formula & space group & theory & result \\
\hline
SiO2: α-quartz with 1 N and 3 H added, in charge state +1, structure 71cc8b & - & PBEsol & energy from the start -0.89 eV \\
GdIBr$_2$ & #12 & r2SCAN+rVV10 & largest atomic moment 6.97 μB; magnetisation 0.00 T; lead of parallel spins over the best other order -2 meV per magnetic atom \\
LuPdAs & #189 & r²SCAN & energy of the cheapest swap of two unlike atoms 2.45 eV \\
Na$_2$ZrS$_3$ & #12 & r2SCAN+rVV10 & magnetic moment 0.00 μB/atom \\